AlRh4Ti5 [P4/mmm], cell parameters taken from Ti5Mo4Al by AM05+SOC → theoretical bandgap 0.0 eV
CN3Nb3Ti [P3m1], +1.6% (0001) biaxial strain, out-of-plane dimension fixed by HSE06 → theoretical bandgap 0.0 eV
C7H7NO3Te [P-1] by HSE06+D3 → theoretical bandgap 2.6 eV
Na3BrI2 [Cm] by PBEsol → theoretical bandgap 3.6 eV
TiAl2 [I41/amd], -0.8% biaxial strain in the (100) plane by PBEsol → theoretical bandgap 0.0 eV
In8P7Sb [P-4m2] by r²SCAN → theoretical bandgap 0.7 eV
KTe6U2 [Immm] by MS-B86bl → theoretical bandgap 0.0 eV
Ag2HgSe4Sn [Pmn21], +1% [001] uniaxial strain by HSE06 → theoretical bandgap 0.5 eV
In3S4 [Cmmm] by LDA+SOC → theoretical bandgap 0.0 eV
CGa2Mn2Sc2 [C2/m], biaxially strained by -1.6% in the (001) plane by PBEsol → theoretical bandgap 0.0 eV
Fe3PdPtNi7 [Pmmm] by HSE06 → theoretical bandgap 0.0 eV
Ag2CsSe2Tl [P-3m1] by HSE06 → theoretical bandgap 1.0 eV
CN6O [Pnma] by r2SCAN+D3(BJ) → theoretical bandgap 3.9 eV
AlBrI2 [P-1] by rev-vdW-DF2 → theoretical bandgap 2.8 eV
SnPbAs2 [R3m], +3.6% shear strain between [11-20] and [1-100] by HSE12 → theoretical bandgap 0.0 eV
IrSn2 [I4/mcm], cell parameters taken from CoSn2 by BEEF-vdW → theoretical bandgap 0.0 eV [experiment: unstrained IrSn2 (Fm-3m): band gap 0 eV (a metal, no gap)]